Calculated properties

Zr3Ti2Pt (No. 65)
functional: vdW-DF-cx
remark: doubtful: it includes the strain energy of another functional's geometry
alloy formation enthalpy from the Cmmm parent compounds Ti5Pt and Zr5Pt: 16.20 meV per atom

ZrTi4Pt (No. 65)
functional: MS-B86bl
remark: doubtful: it includes the strain energy of another functional's geometry
alloy formation enthalpy from the Cmmm parent compounds Ti5Pt and Zr5Pt: 8.318 meV per atom